Calculated properties

Formula	Case	Theory	Remark	Result
a shorted capacitor of tetragonal (P4mm) PbZr0.5Ti0.5O3 (001) between TiN(001) electrodes	17 cation planes thick, ending in (Zr,Ti)O2, ordered alloy, rock-salt TiN strained to fit the film, abrupt single-domain model, planes counted from the interface that the polarization points away from	r2SCAN+rVV10	not checked against measurements; the electrode is strained by up to 5.5%	PDOS of cation plane 13 at the Fermi level 0.39 per eV per cation; PDOS of cation plane 14 at the Fermi level 0.026 per eV per cation; PDOS of cation plane 15 at the Fermi level 0.65 per eV per cation; PDOS of cation plane 16 at the Fermi level 0.024 per eV per cation; PDOS of cation plane 17 at the Fermi level 0.11 per eV per cation
tetragonal PbZr0.5Ti0.5O3(001) thin film (space group P4mm) with rhodium (001) top and bottom electrodes shorted together	16 cation planes thick, ending in (Zr,Ti)O2 below and PbO above, ordered alloy, fcc Rh strained to fit the film, single domain, polarized away from the top interface, planes counted from the interface that the polarization points away from	r2SCAN+rVV10	not checked against measurements; the electrode is strained by up to 6.0%; an interface reacted	PDOS of cation plane 13 at the Fermi level 0.00042 per eV per cation; PDOS of cation plane 14 at the Fermi level 0.0046 per eV per cation; PDOS of cation plane 15 at the Fermi level 0.016 per eV per cation; PDOS of cation plane 16 at the Fermi level 0.14 per eV per cation
tetragonal PbZr0.5Ti0.5O3(001) thin film (space group P4mm) with vanadium (001) top and bottom electrodes shorted together	17 cation planes thick, ending in (Zr,Ti)O2, ordered alloy, bcc V strained to fit the film, abrupt single-domain model, planes counted from the interface that the polarization points away from	r2SCAN+rVV10	not checked against measurements; the electrode is strained by up to 5.3%	PDOS of cation plane 13 at the Fermi level 0.22 per eV per cation; PDOS of cation plane 14 at the Fermi level 0.013 per eV per cation; PDOS of cation plane 15 at the Fermi level 0.38 per eV per cation; PDOS of cation plane 16 at the Fermi level 0.017 per eV per cation; PDOS of cation plane 17 at the Fermi level 0.34 per eV per cation
a shorted capacitor of tetragonal (P4mm) BaTiO3 (001) between Pt(001) electrodes	17 cation planes thick, ending in TiO2, fcc Pt strained to fit the film, abrupt single-domain model, with Nb in place of all the outermost cations at its top interface, polarized toward the top interface, planes counted from the interface that the polarization points away from	r2SCAN+rVV10	not checked against measurements	PDOS of cation plane 13 at the Fermi level 0.00032 per eV per cation; PDOS of cation plane 14 at the Fermi level 1.7e-05 per eV per cation; PDOS of cation plane 15 at the Fermi level 0.0048 per eV per cation; PDOS of cation plane 16 at the Fermi level 0.0010 per eV per cation; PDOS of cation plane 17 at the Fermi level 0.091 per eV per cation
a shorted capacitor of tetragonal (P4mm) KNbO3 (001) between Fe(001) electrodes	17 cation planes thick, ending in KO, bcc Fe strained to fit the film, abrupt single-domain model, planes counted from the interface that the polarization points away from	r2SCAN+rVV10	not checked against measurements	PDOS of cation plane 13 at the Fermi level 0.0015 per eV per cation; PDOS of cation plane 14 at the Fermi level 0.14 per eV per cation; PDOS of cation plane 15 at the Fermi level 0.0039 per eV per cation; PDOS of cation plane 16 at the Fermi level 0.47 per eV per cation; PDOS of cation plane 17 at the Fermi level 0.016 per eV per cation